Within HISS, an atomically thin sheet of ScClI2 (space group C2/m, monoclinic) (1L nanosheet) is found to have a calculated smallest direct gap of 3.947 eV.

An atomically thin sheet of CaOBr (space group C2/m, monoclinic) (3L) was studied in HSE06+D3, where its calculated smallest direct gap equals 5.096 eV.

The (100) surface of Tl5BiTe4 (space group C2/m) (9.6 Å film) was studied in HSE06, where its calculated smallest direct gap equals 1.131 eV.

The (010) surface of Ga2Al2NP3 (space group Cm) (7.3 Å film) was studied in WC, where its calculated smallest direct gap equals 1.647 eV.

The (11-20) surface of LuTeH (space group P-6m2, hexagonal) (slab thickness = 3.9 Å) was studied in HISS, where its calculated smallest direct gap equals 1.891 eV.

The (110) surface of Zr3Sr2O8 (space group C2/m, monoclinic) (slab thickness = 16.9 Å) was studied in HSE06, where its calculated smallest direct gap equals 5.396 eV.

An atomically thin sheet of Te2SeO7 (space group Pmn21, orthorhombic) (1L nanosheet) was studied in HSE06+D3(BJ), where its calculated smallest direct gap equals 4.831 eV and its hole mass (harmonic mean over directions) equals 1.509 m_e.

Within HSE06, an atomically thin sheet of Ge2ZrF8 (space group C2/m, monoclinic) (1L nanosheet) is found to have a calculated smallest direct gap of 6.007 eV.

The (001) surface of KHSe3 (space group P-1, triclinic) (slab thickness = 12.6 Å) was studied in HSE06, where its calculated smallest direct gap equals 1.983 eV.

The (001) surface of HfO2 (space group Pbcn) (10.4 Å film) was studied in LDA, where its calculated smallest direct gap equals 3.615 eV. In experiments on bulk HfO2 (phase not stated), the smallest direct gap is 5.9 eV.

The (010) surface of BiLaO2Se (space group P21/m, monoclinic) (slab thickness = 4.1 Å) was studied in PBEsol, where its calculated smallest direct gap equals 2.506 eV.

A sheet of PdSnS4 (space group P2/m) (1 layer) was studied in HSE06+D3, where its calculated smallest direct gap equals 1.899 eV.